DFT results

| Formula | System | Theory | Remark | Quadrupole coupling C_Q of ¹⁷O [MHz] | Field-gradient asymmetry η |
|---|---|---|---|---|---|
| amorphous InGaZnO4 quenched at 270 K/ps | O atom (neighbours Ga at 1.84 Å (which has 4 O), Zn at 2.01 Å (4 O), Zn at 2.08 Å (4 O), Zn at 2.10 Å (4 O); 2.9 Å from the defect) at interstitial H (charge -1; as H on metal; nearest metals Zn at 1.6 Å, In at 1.9 Å, Zn at 2.9 Å, In at 3.1 Å and Ga at 3.2 Å) | r2SCAN | such values missed their lab check; a learned potential made the glass; usually not the lowest form at this charge; the sign means little, as η is near 1 | 2.52 | 0.94 |